Calculated properties

Task: estimate the HSE06 on r2SCAN geometries result for a Ga atom (bonded to 4 O at 1.80 to 1.92 Å) (the lower in coupling of 2 such) in amorphous InGaZnO4 quenched at 270 K/ps (quenched sample no. 2, free of defects) (remark: such values missed their lab check; a learned potential made the glass).
Answer: quadrupole coupling C_Q of ⁷¹Ga -22.1 MHz